Calculated properties

At the HISS level, YRh2Al2 [Fmmm] shows a cell volume per atom of 18 A^3/atom.